Calculated properties

According to ωB97M-V/SMD//B3LYP-D4, the second intermediate in the aqueous cleavage of the Si-Si bond of SiH(OH)-Si on an edge of a ten-atom cage cut from silicon and capped with H, as on a (100) face (a cluster model of silicon) by water (helped by H3PO4) (3 further explicit waters, etchant at 1 mol/L, associative path; at this point: with the bond broken and a new group on the center) has a q_IAO(central Si) of 1.24 e and a q_IAO(leaving Si) of -0.35 e.